Simulation summary

compound; space group; functional; heat of formation [eV per atom]
La3ScSe4O4; C2; r2SCAN; -2.74